PBE gives SnGe2SiO8 (Pm) a bulk modulus of 211 GPa. revPBE predicts that CdHg2Zn3Se3Te3 (#157) has a bulk modulus of 38 GPa. PET-OMat-S (machine-learned potential) predicts that RbLi4La (#191) has a bulk modulus of 9 GPa. PET-OMAD-S (machine-learned potential) predicts that In5GaAl4P4As6 (Pm) has a bulk modulus of 64 GPa.